amorphous Ga2O3, O atom (bonded to 3 Ga; 2.40 Å from the defect) at an O vacancy (charge 0; the missing O was bonded to 4 Ga; nearest metals Ga at 1.4 Å, Ga at 2.0 Å, Ga at 2.1 Å, Ga at 2.2 Å and Ga at 3.4 Å) by HSE06 on r2SCAN geometries (remark: such values missed their lab check; a learned potential made the glass) → ¹⁷O quadrupole coupling C_Q (eQV_zz/h) 4.88 MHz